r²SCAN gives Cu substituting for Al at the Σ11 (113)[1-10] symmetric tilt grain boundary in L12 Al3Sc (0.9 solute atoms per nm²) (remark: not checked against measurements; the solute's site lies off the boundary plane) a segregation energy from the same sort of site in bulk Al$_3$Sc (negative if bound) at the most stable site of 0.11 eV.
r2SCAN+rVV10 gives the reaction O-SiHCl2* + N2O → O-SiCl2(OH)* + N2 (oxidant's insertion; following O-H* + SiHCl3 → O-SiHCl2* + HCl; the grafted Si is bonded to one O of the surface) on α-cristobalite SiO2(101) with 4.9 single silanols per nm² (1.63 nm² cell) a saddle-point distance R(Si···O) of the bond formed in the reaction of 1.84 Å, a saddle-point distance R(H···O) of the bond formed in the reaction of 1.68 Å, a TS bond length of the scissile Si-H bond of 1.54 Å, a TS bond length of the scissile O-N bond of 1.51 Å and a lower bound on the imaginary barrier frequency ω‡ of 911 cm-1.
GGA-PBEsol gives a random distribution of Mn on the Mo sublattice of Mo (molybdenum) (space group #229) (concentration of 12.0 per 100 lattice sites, magnetic moments initialized parallel) (remark: from only two cells) a Fermi-level DOS per atom of 0.74 states/(eV atom).
r²SCAN gives an O vacancy holding one H in amorphous Al-Sn-Zn oxide (Al:Sn:Zn = 1:2:4) (Fermi level at the conduction band minimum, against ½O2 and ½H2) (remark: a learned potential made the glass; not checked against measurements) a σ(E$_f$) over sites, q = +1 of 0.20 eV.
r2SCAN ΔSCF predicts that a Zn atom (neighbours O at 1.98, 2.05 and 2.16 Å; H at 1.67 Å; nearest metal Zn at 2.85 Å; 1.67 Å from the defect) at interstitial H (charge -1; as H on metal; nearest metals Zn at 1.7 Å, Zn at 1.7 Å, Zn at 2.2 Å, Zn at 2.8 Å and Zn at 3.4 Å) in amorphous oxide of Ga and Zn in the atomic ratio 1:5 (remark: not checked against measurements; a learned potential made the glass; usually not the lowest form at this charge; without the cell's charged background, about 0.2 eV higher per unit of positive charge) has a Zn 2p BE shift vs. mean Zn BE of the defect-free film of 0.17 eV.
r²SCAN gives a vacancy of Ga next to interstitial H in beta-Ga2O3 (space group C2/m) (on the Ga site with 4 O neighbours at a mean 1.84 Å, net spin 2 μB at charge 0 and 1 μB at charge -1, in a metastable form at charge 0) (remark: one charge is never the lowest (negative U); the spin is unsure; from an extrapolated curve; such values missed their lab check) a Franck–Condon relaxation energy in charge state 0 after a vertical transition from charge state -1 of 0.67 eV and a Huang–Rhys factor in charge state 0, starting from the geometry of charge state -1 of 17.
HSE predicts that interstitial Pt in wurtzite CdSe (space group P63mc) (with the pure elements as reservoirs) (remark: a lower state may be missing; a hybrid suits this metal reservoir poorly; not checked against measurements) has an E$_{form}$ (E$_F$ at midgap) of 1.51 eV, a lowest-formation-energy charge state at midgap of 0.00 e, a defect formation energy at the valence band maximum (q = +2) of 0.56 eV, a defect formation energy at the valence band maximum (q = +1) of 0.94 eV and a defect formation energy at the valence band maximum (q = 0) of 1.51 eV.
HISS gives a single H$_2$ molecule in an interstitial position in amorphous 2:1 Ga-Zn oxide (remark: a learned potential made the glass; not checked against measurements) a standard deviation across sites next to voids of the minimum single-jump diffusion barrier of H$_2$ (q = 0) of 0.41 eV.
HISS predicts that C on Si's site next to Cl on C's site in 4H-SiC (space group P63mc) (on the hexagonal site of C and the quasi-cubic site of Si, net spin 0 μB at charge +3 and 1 μB at charge +2, in a metastable form at charge +2) (remark: such values missed their lab check) has a 0 K emission peak width (FWHM) for capture of a CBM electron by the +3 charge state of 0.43 eV and a FWHM at 0 K of the luminescence from hole capture by a centre of charge +2 of 0.46 eV.
GGA-PBEsol gives a single Y adatom on Ru(10-10) a minimum adatom–Ru distance in the ground-state adsorption geometry of 2.52 Å, a height above the topmost atom of the clean surface at the most stable adsorption site of 1.74 Å, a Bader charge at the most stable site of 1.36 e and an adatom local spin magnetic moment, magnitude, by Hirshfeld analysis at the energetically most favourable site of 0.00 Bohr magnetons.
harmonic transition-state theory on optB88-vdW//rev-vdW-DF2 gives the reaction RhCl(CO)2* → Rh(CO)2* + Cl* on Rh(211) precovered with 7.5 CO per nm² (1.07 nm² cell) (remark: the same calculation in rev-vdW-DF2 missed its lab check on clean surfaces' barriers; may be too fast, as any rise to the separated fragments isn't counted) a 200 °C forward rate constant, log10(k/s⁻¹) of 5.4, a 300 °C forward rate constant, log10(k/s⁻¹) of 6.7 and a 400 °C forward rate constant, log10(k/s⁻¹) of 7.7.
GGA-PBEsol gives Ge diffusion along the coincidence interface of Cu(111) with N-terminated WC-type TaN(0001) (matched at 4:3 surface cells, rotated by 30°, TaN strained by -0.6% and -0.6%) (remark: the same calculation in r2SCAN missed its lab check; an idealized interface) an activation energy Q for diffusion parallel to [-101], incl. any defect formation of 1.36 eV, an activation energy Q for diffusion parallel to [1-21], incl. any defect formation of 1.36 eV, an activation energy in the easiest direction minus the bulk value of -0.52 eV and an activation energy of the triple product sδD_gb minus that of bulk diffusion (easiest direction) of -0.57 eV.
optB88-vdW//rev-vdW-DF2 gives bond scission in Nb(CH$_3$)$_3$Cl$_2$* to give Nb(CH$_3$)$_2$Cl$_2$* and CH$_3$* on Si-terminated NbSi$_2$(10-12) with a pre-existing Cl adlayer of 7.8 atoms per nm² (in-plane cell area 1.53 nm²) (remark: the same calculation in rev-vdW-DF2 missed its lab check on clean surfaces' barriers; the layer has a lower arrangement that the search missed; the surface itself rearranges; DFT didn't follow the whole path; it binds differently on the clean surface) an E$_{TS}$(covered) − E$_{TS}$(clean), both relative to the gas phase of 1.47 eV.
LAK on r2SCAN geometries predicts that an O atom (bonded to 4 In at 2.16 to 2.60 Å) in amorphous In2O3 (defect-free, quenched sample 5) (remark: such values missed their lab check; a learned potential made the glass) has a C_Q (e²qQ/h) of ¹⁷O of -2.40 MHz.
LAK ΔSCF on r2SCAN geometries gives an O atom (bonded to 3 Al at 1.82 to 1.88 Å; 2.8 Å from the defect's centre; 3.3 Å into the amorphous Al2O3 from the electrode's outer plane) at interstitial O (1.3 Å outside the electrode's outer plane) in a stack of W(110)/a-Al$_2$O$_3$/W(110) stack with 6.2 extra O atoms per nm² (remark: atoms' shifts narrowly missed their lab check; one small model of the interface; the stack has a lower, rebuilt form; the oxide's binding energies are probably too high) an O 1s core-electron binding energy (CEBE) from the Fermi level, with one-line calibration to experiment of 531.69 eV.
HSE06 on r2SCAN geometries gives an O atom (bonded to 1 In, 1 Ga and 1 Zn; 3.52 Å from the defect) at interstitial H (charge -1; as a hydroxyl; nearest metals Ga at 2.4 Å, In at 2.5 Å, In at 2.8 Å, In at 3.0 Å and In at 3.6 Å) in amorphous indium gallium zinc oxide with an atomic ratio of In:Ga:Zn = 3:2:1 (remark: such values missed their lab check; a learned potential made the glass; it may ionize in a larger cell; metals trap two of the electrons, and in HSE06 such forms are almost never as stable as charge +1) a C_Q (e²qQ/h) of ¹⁷O of 4.15 MHz.
r²SCAN predicts that polar orthorhombic (Pca21) ZrO2 with Ga on 6.25% of the cation sites and compensating vacancies on 1.56% of the O sites ((111) film at 0% biaxial strain, one quasi-random Zr30Ga2O63 cell, uniform polarization reversal with the polar and spacer layers swapping roles) (remark: the same calculation in r2SCAN+rVV10 missed its lab check; real films switch at far lower fields) has an intrinsic coercive field from max. dE/dP along the path, forward switching of 4.5 MV/cm and an intrinsic E$_c$ from the steepest slope of the path (backward) of 3.0 MV/cm.
r²SCAN gives silver on the zinc site in zinc-blende ZnSe (q = -1) (remark: such values missed their lab check, which had only other elements) an initial-state Se 3d BE shift vs. the perfect crystal (avg. of 4 atoms, 2.6 Å from defect center) of -0.72 eV and an initial-state Zn 2p BE shift vs. the perfect crystal (avg. of 11 atoms, 4.0 Å from defect center) of -0.40 eV.
GGA-PBEsol gives a perovskite cell of 8 CaTiO$_3$ units with co-substitution of 1 Ca by Sr and 1 Ti by Hf (constant-strain, single-domain values at 0 K for one stress-free quasirandom P1 structure, pseudocubic axes ordered a ≤ b ≤ c) (remark: the same calculation in r2SCAN+rVV10 missed its lab check; the perovskite cell's tilts and polarity may come from its cation order; the cell is polar, so this may be a frozen ferroelectric's response; r2SCAN+rVV10 overestimates undoped CaTiO3's permittivity) a smallest principal static dielectric constant ε$_s$,min of 92.5, a second-largest eigenvalue of the total (electronic + ionic) dielectric tensor of 130 and a largest principal static dielectric constant of 235.
HSE predicts that B on Si's site with added H near the interface of pseudomorphic Si0.75Ge0.25 on Si(001) (located in Si$_{0.75}$Ge$_{0.25}$, interface 1 at a distance of 0.7 Å) (remark: one site in one model; the passivant doesn't stay bonded at the defect) has a total spin magnetization in charge state -2 of 0.00 Bohr magnetons.
r²SCAN predicts that an O atom (bonded to 4 In; 3.47 Å from the defect) at interstitial H (charge +1; as a hydroxyl; nearest metals In at 2.4 Å, In at 2.6 Å, In at 2.7 Å, In at 2.8 Å and In at 3.1 Å) in amorphous indium gallium zinc oxide with an atomic ratio of In:Ga:Zn = 10:1:1 (remark: not checked against measurements; a learned potential made the glass; without the cell's charged background, about 0.2 eV higher per unit of positive charge; with the core hole its sign may differ) has an O 1s XPS binding energy shift (initial-state approximation) referenced to the mean of all O sites in the defect-free film of 0.08 eV and a defect-induced initial-state shift in the O 1s binding energy of the same atom of -0.02 eV.
r²SCAN gives a complex of a tin substitutional and a carbon interstitial in diamond cubic elemental silicon (space group #227) (charge -1, Cs symmetry, local vibrational mode: the 4th highest of 4 found about its light atoms, mostly of atoms other than the defect's C) (remark: the defect has a further local mode, which wasn't calculated) a vibrational frequency in the harmonic approximation of 528 cm-1.
B3LYP-D4/C-PCM with no outer waters gives aqueous [Co(C5H7O2)2(H2O)2] (octahedral, quartet, ligand bound by 4 carbonyl O; ligand, in any protonation state: acetylacetonate) a largest harmonic wavenumber of 3834 cm-1.
r2SCAN+rVV10 predicts that clean IrO$_2$(110) with adsorbed NH$_2$ (molecularly adsorbed at 0.83 per nm²) (remark: this method missed its lab check; the thin slab distorts) has an adsorbate binding energy E$_b$ (more negative = stronger binding) of -3.26 eV.
LAK on r2SCAN geometries predicts that ZnTe (F-43m) with In on 6.25% of the Zn sites (1.1×10²¹ cm⁻³) (periodic array of neutral dopants, at the undoped r2SCAN+rVV10 lattice, no spin-orbit coupling) (remark: not checked against measurements; its carriers are neither clearly free nor bound) has a calculated mean energy of the majority-spin In s level in the gap relative to the VBM of 1.76 eV, a calculated E − E$_V$ at the bottom of the majority-spin In s gap level of 1.53 eV, a calculated top of the majority-spin In s level in the gap above the valence band edge of 1.84 eV, an occupation of the in-gap In s level in the majority-spin channel of 100 % and an on-site In contribution to the majority-channel In s state in the forbidden gap of 32 %.
RPBE//r2SCAN+rVV10 gives the etch step (*Ge)GeF3 + H2O(g) → *GeH + GeF3(OH)(g) (H2O breaking the last Ge-Ge back bond; once the site has reacted with 2 F2) on fluorine-terminated germanium (111) with one Ge-F bond per top-layer atom (simulation cell of 1.25 nm²) (remark: r2SCAN+rVV10 missed its lab check on barriers; a higher saddle may lie on the way; an adsorbed atom starts beneath the surface; other bonds change too) an activation energy from the adsorbed state of 0.49 eV, a transition-state energy relative to the separated reactants of 0.45 eV and an overall barrier height (greatest energy of any state above any preceding one, desorption steps included) of 0.49 eV.
r2SCAN+rVV10 gives o-ZrO$_2$ (Pca2_1) anion-codoped with N (1.56% of the anion sites) and F (1.56% of the anion sites) (fully relaxed Zr$_{32}$O$_{62}$NF supercell) a mean q$_B$(Zr) of 2.69 e.
PBEsol on r2SCAN geometries predicts that Li migration by the interstitial mechanism in Nb (space group Im-3m) (remark: the same calculation in r2SCAN missed its lab check) has an energy of the highest transition state relative to the substitutional impurity of 2.22 eV.
PBEsol on r2SCAN geometries gives a single interstitial Au atom in a-La$_2$O$_3$ (q = 0, ensemble mean over amorphous models, lowest-energy site in each) (remark: not checked against measurements; a learned potential made the glass; charge or spin leaves the guest in some cells; the glass settled further in some cells; this method may prefer other sites) a solution energy with respect to elemental bulk Au of 2.03 eV and an incorporation energy relative to an isolated Au atom of -1.70 eV.
binary-encounter-Bethe (BEB) theory on G0W0 levels//ωB97X-D3(BJ) predicts that gaseous GeMe3(NEtMe) (name: (ethylmethylamino)trimethylgermane) (remark: this method missed its lab check) has a total electron ionization (EI) cross-section maximum of 25.2 Å².
optB86b-vdW on r2SCAN geometries predicts that vacancy-mediated migration of zinc in V$_2$N (divanadium nitride) (space group #162) (V-site substitutional–vacancy pair, vacancy also on the V site) (remark: the same calculation in r2SCAN missed its lab check; a structure wasn't relaxed in its final electronic state) has a diffusion activation energy at constant vacancy concentration of 2.44 eV.
PBEsol on HSE06 geometries predicts that a regular Si atom (as a self-trapping site) (charge +2; 0.6 Å into the amorphous SiO2 from the interface; nearest its centre are Si at 0.0 Å, O at 1.6 Å and O at 1.6 Å) in a stack of (001)-oriented monoclinic HfO$_2$ on amorphous SiO$_2$ (remark: atoms' shifts narrowly missed their lab check; one small model of the interface) has an initial-state contribution to the defect-induced Si 2p binding-energy shift of an atom 0.0 Å from the defect's center of 1.34 eV, a defect-induced O 1s core-level binding energy shift (initial-state approximation, single atom at 1.6 Å from the defect centre, 3rd highest in value of 3 groups there) of 0.75 eV, a defect-induced ΔE$_B$(O 1s) (initial state, one atom 1.6 Å from the defect center, 2nd highest of 3 distinct values there) of 0.82 eV, an initial-state O 1s BE shift due to the defect for the atom with the highest of 3 distinct values 1.6 Å from its center of 0.91 eV, an initial-state contribution to the defect-induced O 1s binding-energy shift of an atom 1.7 Å from the defect's center of 3.80 eV and an initial-state contribution to the defect-induced O 1s binding-energy shift of an atom 2.7 Å from the defect's center of 3.59 eV.